First-principles data

We ran rev-vdW-DF2 on MoCl adsorbed on Mo(321) (remark: some starts fell apart, so it may be short-lived) and found that its shortest bond from adsorbate Mo to surface Mo is 2.39 Å, its shortest bond from adsorbate Cl to surface Mo is 2.54 Å and its Mo-Cl bond length within the adsorbate is 2.60 Å. When Mo((CH3)3CN)(NH2) adsorbed on Mo/N-terminated β-Mo2N(001) is calculated with rev-vdW-DF2 (remark: the program warned about an electronic state), the shortest bond from adsorbate Mo to surface Mo is 2.63 Å, the shortest bond from adsorbate N to surface Mo is 2.06 Å, the C-C bond length within the adsorbate is 1.54 Å, the longest Mo-N bond length within the adsorbate is 2.10 Å and the C-N bond length within the adsorbate is 1.46 Å.